At the r2SCAN on r2SCAN+rVV10 geometries level, a Mo atom (in Cl4Mo; bonded to 4 Cl, and to O of the surface) of the adsorbed product of the step O-H* + MoCl5 → O-MoCl4* + HCl on α-cristobalite SiO₂(101) surface with 4.9 single silanol groups per nm² (adsorbate coverage of 0.61 per nm²) (remark: the product may have lower forms) shows a Bader charge of Mo (ground state) of 2.18 e and a local spin moment of Mo (ground state) of 0.81 μB.